DFT (PBEsol) gives Heusler YPd2In (at the r2SCAN equilibrium geometry) (remark: the lattice has imaginary phonons at 295 K in one or more functionals) a ρ₀λ product (constant mean free path approximation) of 10.5 ×10⁻¹⁶ Ω m².
HSE06 hybrid DFT predicts that LaRuSi [P4/nmm] (r2SCAN structure) has a ρ₀λ product along a (constant mean free path approximation) of 18.2 ×10⁻¹⁶ Ω m², a product of bulk resistivity and electron mean free path for current along c, with constant mean free path of 12.4 ×10⁻¹⁶ Ω m² and a product of bulk resistivity and electron mean free path ρ0λ (constant λ, conductivity averaged over directions) of 15.8 ×10⁻¹⁶ Ω m².
LAK gives FeSi-type AuBe (at the r2SCAN equilibrium geometry) a ρ₀λ product (constant mean free path approximation) of 13.4 ×10⁻¹⁶ Ω m².
HSE06 hybrid DFT predicts that Heusler ScAg2In (at the r2SCAN equilibrium geometry) has a ρ₀λ product (constant mean free path approximation) of 16.1 ×10⁻¹⁶ Ω m².
HSE06 hybrid DFT gives YMgZn [P-62m, no. 189] (at the r2SCAN equilibrium geometry) a ρ₀λ product along a (constant mean free path approximation) of 26.5 ×10⁻¹⁶ Ω m², a product of bulk resistivity and electron mean free path for current along c, with constant mean free path of 9.39 ×10⁻¹⁶ Ω m² and a product of bulk resistivity and electron mean free path ρ0λ (constant λ, conductivity averaged over directions) of 16.5 ×10⁻¹⁶ Ω m².
DFT (PBEsol) gives B2 YMg (at the r2SCAN equilibrium geometry) a ρ₀λ product (constant mean free path approximation) of 11.7 ×10⁻¹⁶ Ω m².
RPBE gives B19 MoRh [Pmma] (remark: not checked against measurements; the lattice has imaginary phonons at 295 K in one or more functionals) a ρ₀λ product along a (constant mean free path approximation) of 6.77 ×10⁻¹⁶ Ω m², a ρ₀λ product along b (constant mean free path approximation) of 5.42 ×10⁻¹⁶ Ω m², a product of bulk resistivity and electron mean free path for current along c, with constant mean free path of 7.81 ×10⁻¹⁶ Ω m² and a (ρ₀λ)_avg, average over transport directions, constant mean free path of 6.52 ×10⁻¹⁶ Ω m².
HSE06 hybrid DFT predicts that LaMgCu2 [P63/mmc, no. 194] (at the r2SCAN equilibrium geometry) has a ρ₀λ product along a (constant mean free path approximation) of 10.5 ×10⁻¹⁶ Ω m², a product of bulk resistivity and electron mean free path for current along c, with constant mean free path of 25.0 ×10⁻¹⁶ Ω m² and a product of bulk resistivity and electron mean free path ρ0λ (constant λ, conductivity averaged over directions) of 13.0 ×10⁻¹⁶ Ω m².
LAK predicts that RbAu5 [P6/mmm] (r2SCAN structure) has a ρ₀λ product along a (constant mean free path approximation) of 24.0 ×10⁻¹⁶ Ω m², a product of bulk resistivity and electron mean free path for current along c, with constant mean free path of 13.5 ×10⁻¹⁶ Ω m² and a product of bulk resistivity and electron mean free path ρ0λ (constant λ, conductivity averaged over directions) of 19.1 ×10⁻¹⁶ Ω m².
r2SCAN meta-GGA predicts that Ta2NiS5 [Cmcm] (r2SCAN structure, axes a < b < c) (remark: without dispersion, so weakly bound layers or chains may lie too far apart; its Fermi surface is small, so slight doping could change this greatly; it has a gap, or nearly one, in some functional, so may be no metal) has a ρ₀λ product along a (constant mean free path approximation) of 145 ×10⁻¹⁶ Ω m², a ρ₀λ product along b (constant mean free path approximation) of 3080 ×10⁻¹⁶ Ω m², a product of bulk resistivity and electron mean free path for current along c, with constant mean free path of 826 ×10⁻¹⁶ Ω m² and a product of bulk resistivity and electron mean free path ρ0λ (constant λ, conductivity averaged over directions) of 356 ×10⁻¹⁶ Ω m².
r2SCAN meta-GGA gives MoAl5 [P6322, no. 182] (at the r2SCAN equilibrium geometry) a ρ₀λ product along a (constant mean free path approximation) of 24.0 ×10⁻¹⁶ Ω m², a product of bulk resistivity and electron mean free path for current along c, with constant mean free path of 28.9 ×10⁻¹⁶ Ω m² and a product of bulk resistivity and electron mean free path ρ0λ (constant λ, conductivity averaged over directions) of 25.4 ×10⁻¹⁶ Ω m².
DFT (PBEsol) gives SrCu2Sn2 [C2/m, no. 12] (crystal structure from r²SCAN, cell edges b, c, a in order of increasing length) a product of bulk resistivity and electron mean free path ρ0λ (constant λ, conductivity averaged over directions) of 15.3 ×10⁻¹⁶ Ω m².